DFT results

B-for-Si substitution at the (Si2O)≡Si• dangling-bond site near SiO$_2$ on Si(001), Si side of interface 1, d = 1.3 Å
functional: HISS
remark: one site in one model; not checked against measurements
passivation reaction energy (negative if exothermic) exchanging atoms with α-rhombohedral B and Si (Fermi level at mid-gap of Si): -0.32 eV